Calculated properties

| compound | symmetry | system | functional | remark | result |
|---|---|---|---|---|---|
| wurtzite gallium mononitride | P6₃mc, no. 186 | H-Li pair (Hᵢ–Li_Ga), charge +1, spin 1, about Cs symmetry, nucleus: N with 3 Ga at 1.95 to 1.99 Å and 1 Li at 2.05 Å, with the most spin, mean of 2 alike | DD-PBE0 on HSE06 geometries | - | ¹⁴N Fermi contact hyperfine constant 10.3 MHz; axial part b of the ¹⁴N hyperfine interaction (A∥ = a_iso + 2b) 16.0 MHz; ¹⁴N nuclear quadrupole coupling constant 3.78 MHz; Voronoi spin population of the atom 0.683 electrons |
| WCl* dissociation into W* and Cl* on I-precovered, Si-terminated tetragonal WSi₂(112) (4.8 I/nm²) | - | surface cell area 1.24 nm² | harmonic transition-state theory on RPBE//rev-vdW-DF2 | the saddle has no imaginary mode on a rigid slab; the surface itself rearranges; the layer rearranges into a higher form than its reference, and a lower one may exist | log10(k1/s⁻¹), forward step, T = 200 °C 7.1; log10(k1/s⁻¹), forward step, T = 300 °C 8.0; log10(k1/s⁻¹), forward step, T = 400 °C 8.7 |